First-principles data

## orthorhombic Al₂GaIr₆Zn₃ (Immm, orthorhombic), sheared by +2.4% between the [001] and [010] axes
r²SCAN results
min. optical phonon freq. at Γ (imag. as negative): 84.69 1/cm

## tetragonal Ag₅Al (P4/mmm, tetragonal), -0.75% uniaxial strain parallel to [100]
r²SCAN results
remark: without LO-TO splitting
highest phonon wavenumber at q = 0 (without LO–TO splitting): 244 1/cm

## rhombohedral ordered In₀.₂Al₀.₈P (R3m, rhombohedral), at a pressure of 4.5 GPa
HSE results
calculated lowest direct band-gap energy E_dir: 2.948 eV

## h-BN, +1.2% uniaxial strain parallel to [11̄00]
G0W0+BSE results
binding energy of the first direct exciton: 0.793 eV
spectral position of the lowest-energy bright exciton: 6.071 eV
real part of the complex refractive index at 589 nm with excitonic effects: 2.074
experiment: unstrained BN (3-coordinated, P63/mmc): refractive index = 1.952 (at 589 nm, mean over crystal directions); unstrained BN (hBN, P63/mmc): exciton binding energy = 149 meV (single crystal, optical absorption and cathodoluminescence)

## tetragonal Mo₂Ti₃Zn (P4/mmm, tetragonal)
GGA-PBEsol results
product of resistivity and electron mean free path along the c direction: 11.63 10⁻¹⁶ Ω m²

## tetragonal BiF₄K (P4/mmm, tetragonal)
GGA-PBEsol results
Voigt–Reuss–Hill shear modulus: 28.41 GPa
VRH Young's modulus: 73.70 GPa
stiffness matrix element C11: 124.2 GPa
stiffness matrix element C12: 48.00 GPa
stiffness matrix element C13: 33.19 GPa

## SnTi2O (Cmmm)
PBEsol+DMFT results
largest long-lived d-shell local moment in the paramagnetic state: 0.087 μ_B
largest instantaneous d-shell magnetic moment: 1.597 μ_B
quasiparticle mass enhancement: 1.236

## TaSi2C3 (Imm2)
PET-OMat-S (machine-learned potential) results
enthalpy of formation: 0.1 eV atom⁻¹

## hexagonal B₂Ir (P6₃/mmc, hexagonal)
r²SCAN results
density: 12.46 g cm⁻³
mean nearest-neighbour distance: 2.027 Å
unit-cell parameter a: 3.061 Å
c: 7.022 Å
mean distance between the iridium site and the 8 closest atoms: 2.206 Å

## ZrIr2Li (P4/mmm)
GGA-PBEsol results
resistivity ρ at 300 K: 18 uOhm cm

## tetragonal Bi₃CsMg₄ (P4/mmm, tetragonal)
r²SCAN results
min. optical phonon freq. at Γ (imag. as negative): 39.08 1/cm

## CaThF6 (Fm-3m)
PET-MAD-S 1.6 (machine-learned potential) results
cell volume per atom: 23 Å3/atom

## orthorhombic In₃La₆Tl (Pmm2, orthorhombic)
r²SCAN results
density: 7.066 g cm⁻³
mean nearest-neighbour distance: 3.145 Å
unit-cell parameter a: 5.303 Å
cell parameter along the b axis: 8.275 Å
c: 7.403 Å
average nearest-neighbor distance around In (CN = 9): 3.372 Å

## AgAuC2N2S2 (Pmn21)
GGA-PBEsol results
electron effective mass m*: 0.84 m_0

## triclinic ordered CdNSe₀.₅S₂.₅ (P1, triclinic)
rVV10 results
cell volume per atom: 20 Å3/atom

## monoclinic Cu₂NiO₄Si (P2/m, monoclinic)
vdW-DF-cx results
harmonic average of the effective mass of holes over crystal directions: 1.753 m_0
highest spin moment of any atom: 1.500 μ_B